Computed values

## trigonal Hf1 Mo1 Se3 Te1 [P3m1, No. 156]
DFT (PBE) results
remark: doubtful: it includes the strain energy of another functional's geometry
formation enthalpy: -0.69 eV/atom

## orthorhombic Cu1 Mg6 Sb1 [Amm2, No. 38]
r2SCAN+SOC results
mean density of states in a window of roughly ±0.2 eV centred on EF: 0.268 states/eV per atom

## trigonal Ga5 N6 Y1 [P-3m1, No. 164]
hybrid DFT (HSE06) results
computed minimum vertical band gap: 2.038 eV

## NaNbO2 [P63/mmc]
optB88-vdW results
G_Hill: 107.5 GPa
E_VRH: 261.8 GPa
elastic stiffness c11: 364.2 GPa
elastic stiffness c12: 107.6 GPa
elastic stiffness c13: 55.28 GPa